| Formula | Space group | Theory | Modulus of rigidity (G) [GPa] | E [GPa] |
|---|---|---|---|---|
| LuNiAs | #194 | r²SCAN | 63.3 | 162 |
| LaPd5Al2 | #139 | GGA-PBE | 44 | 118 |